Simulation summary

PET-OMAD-S (machine-learned potential) run on hexagonal Bi2AuAgBa2 (space group P-6m2), 1/1 superlattice finished: ΘD (elastic) = 170.8 K